Calculated properties

When tetragonal BiO2 in P42/mnm, No. 136 (uniaxial [001] strain of +3.6%, laterally clamped) is calculated with LDA, the density of states N(E) averaged over approximately EF ± 0.2 eV is 0.386 states/eV per atom. When tetragonal TaZr2P3 in I4/mmm, No. 139 is calculated with WC, the computed E_gap is 0.00 eV. We ran PBE on orthorhombic Ba2ScTaO6 in Amm2, No. 38 ([010] axis strained uniaxially by +0.5%) and found that its electron effective mass m* is 0.78 m_0. We ran MACE-MPA-0 (machine-learned potential) on trigonal Hf4Nb2CN5 in P-3m1, No. 164 and found that its volume is 11.5 Å3/atom. We ran PBE on hexagonal YSeH in P-6m2, No. 187 and found that its volume is 16.7 Å3/atom. When monoclinic GaAlP2 in P2/m, No. 10 is calculated with PBEsol (remark: doubtful), the total (electronic + ionic) dielectric constant is 13.6. When hexagonal ZrSiC2 in P63mc, No. 186 is calculated with PBEsol, the wavenumber of the lowest-lying optical phonon at the Brillouin zone centre (negative if imaginary) is 42.08 cm⁻¹. We ran HSE06@PBE on monoclinic K2Li3GaO4 in P21/c, No. 14 and found that its computed minimum direct band gap is 5.097 eV. When hexagonal Rb5AgSe3 in P-62m, No. 189 is calculated with PET-OMat-S (machine-learned potential), the formation energy is -0.85 eV atom⁻¹. We ran PBEsol on cubic CsNaMnF6 in F-43m, No. 216 and found that its volume is 16.9 Å3/atom. When a sheet of CuO (on the lattice of SnO) is calculated with LDA, the density of states N(E) averaged over approximately EF ± 0.2 eV is 0.434 states/eV per atom. When cubic PbTiO3 (starting symmetry: Pmmm) is calculated with PBE, the computed E_gap is 1.61 eV.